Simulation summary

the attack of aqueous F⁻, accompanied by NH4⁺, on SiO2 (modeled by the Si(OSiH3)3-OSiH3 cluster) with rupture of the Si–O bond (3 extra explicit H2O, [preassociated etchant] = 1 M, associative mechanism) was studied in LC-ωPBE-D3(BJ)/SMD//B3LYP-D4 (remark: this method missed its lab check), where its Gibbs energy barrier at 25 °C (largest rise from the reactants or any minimum reached first) equals 83.0 kJ/mol and its log10 of the Eyring rate per bond in s⁻¹ (25 °C, 1 mol/L of preassociated etchant) equals -1.8.
Within r2SCAN + T-matrix and Boltzmann transport, a Ni interstitial in β-Ga2O3 (defect conc. 1E20/cm3, q = +2, 2 unpaired e⁻, directional avg., excl. free-carrier scattering) (remark: this method missed its lab check on dopants that give free carriers; the defect's scattering is probably a little low; leaves out scattering by the defect's spin or reorientation) is found to have a lattice thermal conductivity at 300 K (free paths limited by boundaries to 20 nm) of 4.82 W/(m K), a lattice thermal conductivity at 300 K (free paths limited by boundaries to 100 nm) of 7.40 W/(m K) and a lattice thermal conductivity at 300 K (free paths limited by boundaries to 1000 nm) of 11.3 W/(m K).
An ordered monolayer of the carboxylic acid C8H8O2 (R-COOH → RCOO* + H*, R = benzyl, H* on a surface anion) on ZrO2(-111) (monoclinic, clean surface) (areal density 4.51 nm⁻², 2-molecule supercell) was studied in rev-vdW-DF2 (remark: this kind of calculation missed its lab check), where its monolayer thickness (from the uncoated surface's top atom to the molecules', not counting H) equals 6.9 Å.
Within ωB97M-V//r2SCAN+rVV10, the reaction Sr* + 2 F* + PEt3(g) → Sr vacancy + SrF2(PEt3)(g) at a top Sr atom (originally bonded to 7 F) on SrF2 (111) surface (cell area 1.29 nm²) (remark: not checked against measurements) is found to have an overall reaction energy per atom removed of 6.06 eV.
the elementary step CCCH2CH2C(O)O* + O* → CCCH2CHC(O)O* + OH* on Ir(100) was studied in harmonic transition-state theory on rev-vdW-DF2 (remark: this method missed its lab check on barriers; the barrier may be too low, as DFT didn't follow the whole path), where its log10 of the forward rate constant in s⁻¹ (200 °C, per site at unit coverages) equals 0.1, its log10 of the forward rate constant in s⁻¹ (300 °C, per site at unit coverages) equals 2.2, its log10 of the forward rate constant in s⁻¹ (400 °C, per site at unit coverages) equals 3.7 and its log10 of the backward rate constant in s⁻¹ (300 °C, per site at unit coverages) equals 2.7.
an O vacancy with added H near the interface of amorphous Al2O3 on β-Ga2O3(-201) (distance from interface 1 into the amorphous Al2O3: 1.4 Å) was studied in HISS (remark: one site in one model; not checked against measurements), where its binding energy (positive if bound) relative to a free H atom (charge +1 before and after) equals 3.97 eV and its binding energy (positive if bound) relative to a free H atom (Fermi level at the CBM of β-Ga2O3) equals 2.97 eV.
Within harmonic transition-state theory on optB88-vdW//rev-vdW-DF2, the reaction Mo(PF3)* → Mo* + PF3* on Mo/N-terminated β-Mo2N(001) (remark: the same calculation in rev-vdW-DF2 missed its lab check on barriers; further bonds break past the saddle) is found to have a log10 of the forward rate constant in s⁻¹ (200 °C) of 10.1, a log10 of the forward rate constant in s⁻¹ (300 °C) of 10.4, a log10 of the forward rate constant in s⁻¹ (400 °C) of 10.6 and a log10 of the backward rate constant in s⁻¹ (300 °C, per site at unit coverages) of 12.6.
an O vacancy near the interface of GeO2 on Ge(001) (2.1 Å into the amorphous GeO2 from interface 1, total charge 0, reaction: Ge-Ge + H2O → Ge-OH + H-Ge) was studied in HSE (remark: one path at one site in one model; not checked against measurements), where its forward barrier equals 1.71 eV, its reverse barrier equals 0.86 eV and its reaction energy (final less initial state) equals 0.86 eV.